{"compound": "NbNi3", "space_group": "Fmmm", "method": "PBEsol+DMFT", "largest lasting moment of a d shell in the paramagnet [μB]": 0.047, "largest instantaneous moment of a d shell [μB]": 1.744, "mass enhancement of the quasiparticles": 1.267}
{"compound": "Pb3Si3Sn2", "space_group": "Cmm2", "system": "-0.5% (001) biaxial strain", "method": "TM", "density of states within about 0.2 eV of the Fermi level [states/eV per atom]": 0.173}
{"compound": "CdHg4Te8Zn3", "space_group": "P3m1", "method": "WC", "remark": "doubtful: it includes the strain energy of another functional's geometry", "formation energy [eV per atom]": -0.2}
{"compound": "N2Sc2Zr", "space_group": "R-3m", "method": "PET-MAD-S 1.6 (machine-learned potential)", "remark": "without LO-TO splitting", "highest zone-center phonon [cm⁻¹]": 477}
{"compound": "Al3Mn4Si", "space_group": "P4/mmm", "system": "+0.75% (001) biaxial strain", "method": "GGA-PBEsol", "lowest optical phonon at the zone centre (negative if imaginary) [cm⁻¹]": 126.2}
{"compound": "Rh2Ta", "space_group": "Cmmm", "method": "optB88-vdW", "density of states within about 0.2 eV of the Fermi level [states/eV per atom]": 0.534}
{"compound": "ReS3TeV", "space_group": "P3m1", "system": "lattice parameters set to MoReS3Te values", "method": "r2SCAN+D3(BJ)", "magnetic moment [μB per atom]": 0.2}
{"compound": "Rb2AgSb", "space_group": "Cmcm", "method": "r²SCAN", "formation energy [eV per atom]": -0.5}
{"compound": "B5N3PAs", "space_group": "Imm2", "system": "at 6 GPa", "method": "evGW0@r2SCAN", "calculated smallest direct gap [eV]": 1.287}
{"compound": "AuC4CuRb2", "space_group": "Pmmm", "system": "at 0.5 gigapascals", "method": "HSE", "calculated smallest direct gap [eV]": 3.009}
{"compound": "TaPt", "space_group": "P4/mmm", "method": "HSE", "calculated band gap [eV]": 0.0, "experimental value": "TaPt (phase not stated): band gap = 0 eV (a metal, no gap)"}
{"compound": "Pb5SSeTe3", "space_group": "Cm", "method": "SevenNet-0 (machine-learned potential)", "lowest optical phonon at the zone centre (negative if imaginary) [cm⁻¹]": 16.81}